Computed values

Ge3Se7 (P-1, no. 2)
functional: r2SCAN+rVV10
cell volume per atom: 30 Å³/atom

AgCuSF6 (P1, no. 1)
functional: r2SCAN+rVV10
FM stabilisation energy against the most favourable competing order: -29 meV per magnetic atom

FeTa3O6F6 (P21/c, no. 14)
functional: r2SCAN+U+rVV10
calculated minimum vertical gap between the valence and conduction bands: 2.20 eV

RuNb2O7 (P21/c, no. 14)
functional: r2SCAN+rVV10
maximum atomic magnetic moment μ_max: 0.96 Bohr magnetons
μ_0M_s: 0.00 T
absolute spin polarisation at the Fermi level: 0.00 %
FM stabilisation energy against the most favourable competing order: -76 meV per magnetic atom

Mo2As3 (C2/m, no. 12)
functional: the learned potential PET-MAD, at its own relaxed structure and not DFT's
volume after relaxation with a machine learning potential: 17.80 Å³/atom
MLIP formation energy (MLIP-relaxed structures): -0.303 eV/atom
machine-learned force field energy above the hull of competing phases at MLFF-optimised geometries: -8 meV per atom

CuCd4O5 (P-1, no. 2)
functional: r2SCAN+U
formation energy per atom: -1.2 eV/atom

LaTi4Pd2 (P4/nmm, no. 129)
functional: r2SCAN
formation energy per atom: -0.3 eV/atom

YBe4Al (F-43m, no. 216)
functional: r2SCAN
magnetic moment per atom: 0.0 μB/atom